Compound  Symmetry  Case  Functional  Remark  Result
HfGeO4  Cmmm, orthorhombic  -  rSCAN  -  ΔH_f -2.82 eV/atom
MgPt6Si  P4/mmm, tetragonal  -  DFT-r2SCAN  -  density 17.13 g/cm³; mean distance to the closest neighbouring atom 2.730 Å; unit-cell parameter a 3.900 Å; c-axis lattice parameter 7.793 Å; average distance from the Si site to its 12 nearest neighbors 2.733 Å
CsIF6  R-3, rhombohedral  -  DFT-r2SCAN  -  unit-cell parameter a 7.996 Å; c-axis lattice parameter 8.205 Å; density 4.099 g/cm³; mean distance to the closest neighbouring atom 2.139 Å; minimum distance from F to its nearest neighbors 1.998 Å; longest F–neighbour distance in the first coordination sphere 1.998 Å
Cd2BiSbO6  R-3  -  SCAN+rVV10  -  harmonic mean of the directional hole effective masses 1.329 m₀
LiMg2GaS4  I-42m, tetragonal  -  SevenNet-0 (machine-learned potential)  -  ΔH_f -1.21 eV/atom
ScCuZnAl  F-43m, cubic  -  DFT-r2SCAN  -  calculated band gap 0.00 eV
LiNbO3-type ZnGeO3  R3c, rhombohedral  under +3.6% shear between [1-100] and [11-20]  DFT-HSE06  -  calculated minimum vertical band gap 3.633 eV
MgLiVO4  Cmcm, orthorhombic  at a pressure of 10 GPa  DFT-r2SCAN  without LO-TO splitting  top zone-centre optical mode 953 cm⁻¹
LiZn2GaO4  I-42m  -  DFT-r2SCAN  -  harmonic mean of the directional hole effective masses 0.868 m₀
Sr2ZrTiO6  C2/m, monoclinic  -  revPBE0  -  calculated minimum vertical band gap 5.001 eV
CaSnO3  Cmcm, orthorhombic  uniaxial strain ε = -2% along [100]  DFT-PBEsol  -  lowest ω_opt(Γ) (< 0 if imaginary) 86.70 cm⁻¹; average high-frequency dielectric constant 4.290; long-wavelength refractive index n_∞ averaged over polarisation directions 2.071
MgMoO4  Cmcm, orthorhombic  -  DFT-PBEsol  -  incompressibility 60 GPa
Rb2ScCl5  P4/mmm, tetragonal  -  DFT-r2SCAN  -  static dielectric constant κ 7.7
RbKPdBrCl3  Pm, monoclinic  -  PET-MAD-S 1.6 (machine-learned potential)  -  cell volume per atom 31.8 Å³/atom
TiNbCuAl3  R3m  -  DFT-PBEsol  -  lowest ω_opt(Γ) (< 0 if imaginary) 119.4 cm⁻¹
Sc4FeRu3  Im-3m, cubic  -  MACE-MPA-0 (machine-learned potential)  -  ΔH_f -0.42 eV/atom